DFT results

| Formula | Symmetry | Theory | Remark | ΔHf [eV/atom] |
|---|---|---|---|---|
| Zn₂InAl₃O₈ | #8 | PBEsol | doubtful: it includes the strain energy of another functional's geometry | -2.29 |
| ordered Hf₀.₈Ti₀.₂N | #139 | r2SCAN | doubtful: it includes the strain energy of another functional's geometry | -1.97 |
| HgGa5 | P-6m2 | PET-OMAD-S (machine-learned potential) | - | 0.06 |
| K2ClBr | Cm | PBEsol | - | -1.91 |